First-principles data

At the r2SCAN+rVV10 level, La6SbP2Se3 (space group C2/m) shows a permittivity at 633 nm (ε1) of 6.1 and a permittivity at 633 nm (ε2) of 2.2.

According to r2SCAN meta-GGA, monoclinic BaIn3Sn2 (space group C2/m, no. 12) has a permittivity at 633 nm (ε1) of -4.4 and a permittivity at 633 nm (ε2) of 29.

According to r2SCAN meta-GGA, orthorhombic BaGa3Ni5 (space group Cmcm, no. 63) has a permittivity at 633 nm (ε1) of -7.9 and a permittivity at 633 nm (ε2) of 18.

At the r2SCAN+rVV10 level, rhombohedral Ge3SSe3Y8 (space group R-3m, no. 166) shows a permittivity at 633 nm (ε1) of 4.6 and a permittivity at 633 nm (ε2) of 11.

At the r2SCAN meta-GGA level, hexagonal BiC2SZr4 (space group P-6m2, no. 187) shows a permittivity at 633 nm (ε1) of -2.1 and a permittivity at 633 nm (ε2) of 17.

According to r2SCAN+rVV10, monoclinic Ag2BiSbTe4 (space group P2/m, no. 10) has a permittivity at 633 nm (ε1) of 14 and a permittivity at 633 nm (ε2) of 81.

At the r2SCAN meta-GGA level, RaTc2P2 (space group I4/mmm) shows a permittivity at 633 nm (ε1) of -0.75 and a permittivity at 633 nm (ε2) of 12.

According to r2SCAN meta-GGA, hcp Ru (space group P63/mmc) has a permittivity at 633 nm (ε1) of 10 and a permittivity at 633 nm (ε2) of 59.

According to r2SCAN meta-GGA, Fe2CoPd3 (space group Cmmm) has a permittivity at 633 nm (ε1) of -7.2 and a permittivity at 633 nm (ε2) of 25.

At the r2SCAN meta-GGA level, BaIr2Ge2 (space group Fddd) shows a permittivity at 633 nm (ε1) of 6.6 and a permittivity at 633 nm (ε2) of 10.

At the r2SCAN meta-GGA level, tetragonal FeTi2W (space group P4/mmm, no. 123) shows a permittivity at 633 nm (ε1) of -1.4 and a permittivity at 633 nm (ε2) of 18.

At the r2SCAN+rVV10 level, BaBi (space group C2/m) shows a permittivity at 633 nm (ε1) of 12 and a permittivity at 633 nm (ε2) of 9.2.

According to r2SCAN meta-GGA, orthorhombic tungsten phosphide has a permittivity at 633 nm (ε1) of 7.2 and a permittivity at 633 nm (ε2) of 26.

At the r2SCAN meta-GGA level, orthorhombic MoPdTi3 (space group Cmcm, no. 63) shows a permittivity at 633 nm (ε1) of -3.0 and a permittivity at 633 nm (ε2) of 35.

According to r2SCAN meta-GGA, orthorhombic Ag3Ca2Ge (space group Fmmm, no. 69) has a permittivity at 633 nm (ε1) of -8.2 and a permittivity at 633 nm (ε2) of 11.

According to r2SCAN meta-GGA, rhombohedral Au2Ga2Mg2Y (space group R-3m, no. 166) has a permittivity at 633 nm (ε1) of -0.71 and a permittivity at 633 nm (ε2) of 8.1.

At the r2SCAN meta-GGA level, tetragonal Hf3Si2 (space group P4/mbm, no. 127) shows a permittivity at 633 nm (ε1) of 6.3 and a permittivity at 633 nm (ε2) of 18.

According to r2SCAN meta-GGA, trigonal FePd2 (space group P-3m1, no. 164) has a permittivity at 633 nm (ε1) of -6.2 and a permittivity at 633 nm (ε2) of 21.

At the r2SCAN meta-GGA level, orthorhombic Rh2Sr2Zn (space group Immm, no. 71) shows a permittivity at 633 nm (ε1) of -0.03 and a permittivity at 633 nm (ε2) of 13.

According to r2SCAN meta-GGA, monoclinic La3RhZn (space group C2/m, no. 12) has a permittivity at 633 nm (ε1) of -5.8 and a permittivity at 633 nm (ε2) of 20.

According to r2SCAN meta-GGA, monoclinic Ag3Mg2Zn4 (space group C2/m, no. 12) has a permittivity at 633 nm (ε1) of -23 and a permittivity at 633 nm (ε2) of 22.

At the r2SCAN meta-GGA level, tetragonal C4HfZr4 (space group I4/m, no. 87) shows a permittivity at 633 nm (ε1) of 4.0 and a permittivity at 633 nm (ε2) of 15.

According to r2SCAN meta-GGA, orthorhombic In3MgZr2 (space group Cmmm, no. 65) has a permittivity at 633 nm (ε1) of 7.1 and a permittivity at 633 nm (ε2) of 19.

According to r2SCAN meta-GGA, W2Cr3Fe (space group R-3m) has a permittivity at 633 nm (ε1) of 3.6 and a permittivity at 633 nm (ε2) of 38.

At the r2SCAN meta-GGA level, orthorhombic Ga3Pd2Y (space group Cmcm, no. 63) shows a permittivity at 633 nm (ε1) of -3.7 and a permittivity at 633 nm (ε2) of 17.

At the r2SCAN meta-GGA level, tetragonal Ag2Au4Sr (space group I4/mmm, no. 139) shows a permittivity at 633 nm (ε1) of -15 and a permittivity at 633 nm (ε2) of 17.

At the r2SCAN meta-GGA level, La2Ni4AgP3 (space group P-4m2) shows a permittivity at 633 nm (ε1) of 5.1 and a permittivity at 633 nm (ε2) of 15.

At the r2SCAN meta-GGA level, Ca6Sb2ON (space group Fm-3m) shows a permittivity at 633 nm (ε1) of 3.9 and a permittivity at 633 nm (ε2) of 1.9.

According to r2SCAN meta-GGA, monoclinic HfN5Ti5 (space group C2/m, no. 12) has a permittivity at 633 nm (ε1) of -10 and a permittivity at 633 nm (ε2) of 18.

At the r2SCAN meta-GGA level, monoclinic GaOSY3 (space group P2_1/m, no. 11) shows a permittivity at 633 nm (ε1) of 0.53 and a permittivity at 633 nm (ε2) of 13.

According to r2SCAN meta-GGA, hexagonal OSb3Zr5 (space group P6_3/mcm, no. 193) has a permittivity at 633 nm (ε1) of -4.3 and a permittivity at 633 nm (ε2) of 18.

At the r2SCAN+rVV10 level, monoclinic NiRhTe4 (space group C2/m, no. 12) shows a permittivity at 633 nm (ε1) of -5.3 and a permittivity at 633 nm (ε2) of 22.